First-principles data

## hexagonal Ga3Sc10As3 in P-62m, Ga-site Si (SiGa), 1 in 6
PBEsol results
D(E) averaged from about 0.4 eV below to about 0.4 eV above E_F: 0.751 states/eV per atom

## orthorhombic KRb2OCl(110) surface in Cmcm, 11.8 Å film
r2SCAN results
surface energy γ: 0.29 J m⁻²

## monoclinic AuRbSeS2 in C2/c
r²SCAN+D4 results
electron effective mass m*: 0.57 m0

## monoclinic AgBaSbSe3(010) surface in P21/m, 4.2 Å film
r2SCAN results
electron affinity (EA): 2.77 eV

## orthorhombic BaBF5(100) surface in Pmn21, 9.9 Å film
PBEsol results
theoretical smallest direct gap: 6.854 eV

## HfTiB4 in I-4m2, (100) surface, 9.5 Å film
LDA results
remark: doubtful: it includes the strain energy of another functional's geometry
surface energy γ: 4.09 J m⁻²

## monoclinic PdNi4Cu2 in Cm
EAM (force field) results
bulk modulus K: 143 GPa

## rhombohedral VSe2 (vanadium(IV) selenide) in R3m, 2D form, 2 layers
HISS results
net magnetization: 0.33 μB per atom

## Sc5GaN6 in C2/m
PBEsol results
hole effective mass m_h* harmonically averaged over directions: 0.396 m0
Voigt–Reuss–Hill shear modulus: 144.1 GPa
VRH-averaged elastic modulus E: 353.7 GPa
Voigt-Reuss-Hill Poisson ratio ν_VRH: 0.227
polycrystalline longitudinal sound velocity: 9.215 km s⁻¹

## Pb4SnSe5 in Immm, (100) surface, 8.6 Å film
r2SCAN results
VBM depth below vacuum: 4.62 eV

## cubic TiAg3NaTe4 in P-43m, Ag-site Hg (HgAg), 1 in 12
r²SCAN+rVV10 results
theoretical maximum gap around the Fermi energy: 0.444 eV
theoretical energy gap between occupied and unoccupied states: 0.426 eV

## monoclinic TiZrSe3Te in Pm, neutral Te antisite on the Se site (TeSe) (site 4 of 6), 24-atom cell
r²SCAN+SOC results
D(E) averaged from about 0.4 eV below to about 0.4 eV above E_F: 0.306 states/eV per atom

## cubic LaOH in F-43m, O-site F (FO), 1 in 8
r2SCAN results
a: 5.693 angstrom
average distance from the dopant site to its 4 nearest neighbors: 2.549 angstrom
relative change in volume per atom: 1.036 %

## Ir5Ge7 in I4mm
HSE06 results
D(E) averaged from about 0.4 eV below to about 0.4 eV above E_F: 0.320 states/eV per atom

## monoclinic MnCrY2O6(010) surface in P21/c, 5.6 Å film
PBEsol results
remark: not the ground state
electron affinity (EA): 3.67 eV

## orthorhombic ZrSc2BaO6 in Pmn21, Ba-site Pb (PbBa), 1 in 4
r2SCAN results
substitution energy: 3.92 eV

## orthorhombic RhMg2Sr(001) surface in Cmcm, 16.0 Å film
SOGGA results
D(E) averaged from about 0.2 eV below to about 0.2 eV above E_F: 0.494 states/eV per atom

## triclinic AgV2O6(100) surface in P-1, 13.8 Å film
PBEsol results
average nearest-neighbor distance ⟨d_NN⟩: 1.739 angstrom
slab thickness d between the centres of the outermost atoms: 12.52 angstrom
shortest nearest-neighbor distance: 1.655 angstrom

## hexagonal HfPo(10-10) surface in P63/mmc, 6.4 Å film
HSEsol results
VBM depth below vacuum: 3.95 eV

## monoclinic Al3Ga3N5P in Cm, neutral Ga-site vacancy (VGa) (site 3 of 3), 36-atom cell, from the pure elements
r²SCAN+SOC results
remark: doubtful: it includes the strain energy of another functional's geometry
defect formation enthalpy ΔH_f: 6.15 eV

## tetragonal PdRhBaSb2(100) surface in P4/nmm, 9.4 Å film
HISS results
remark: doubtful: it includes the strain energy of another functional's geometry
surface energy γ: 0.80 J m⁻²

## hexagonal CrBa3N3(0001) surface in P63/m, 10.8 Å film
r²SCAN+rVV10 results
VBM depth below vacuum: 2.24 eV

## monoclinic K2H6CoP2O8 in C2/m, O-site N (NO) (2-fold site), 1 in 16
GAM results
remark: doubtful: it includes the strain energy of another functional's geometry
substitution energy: 3.56 eV

## antifluorite dimagnesium germanide(111) surface, 11.0 Å film
r2SCAN results
average nearest-neighbor distance ⟨d_NN⟩: 2.716 angstrom
slab thickness d between the centres of the outermost atoms: 8.809 angstrom
shortest nearest-neighbor distance: 2.679 angstrom